TaAgSiO5 in Cc / DD-r2SCANH with spin-orbit coupling / excess of the least direct gap over the band gap by DD-r2SCANH: 0.03 eV
Pb2NaBr5 in C2/c / DD-r2SCANH with spin-orbit coupling / excess of the least direct gap over the band gap by DD-r2SCANH: 0.15 eV
ReScK2O6 in Fm-3m / DD-r2SCANH with spin-orbit coupling / excess of the least direct gap over the band gap by DD-r2SCANH: 0.00 eV
PbSr3Se2S2 in I4/mmm / DD-r2SCANH with spin-orbit coupling / excess of the least direct gap over the band gap by DD-r2SCANH: 0.00 eV
RhBO3 in P6322 / DD-r2SCANH with spin-orbit coupling / excess of the least direct gap over the band gap by DD-r2SCANH: 0.05 eV
ε-gallium selenide / DD-r2SCANH with spin-orbit coupling / excess of the least direct gap over the band gap by DD-r2SCANH: 0.00 eV
CALYO in I4mm / DD-r2SCANH with spin-orbit coupling / excess of the least direct gap over the band gap by DD-r2SCANH: 0.61 eV
KLaSiS4 in P21 / DD-r2SCANH with spin-orbit coupling / excess of the least direct gap over the band gap by DD-r2SCANH: 0.07 eV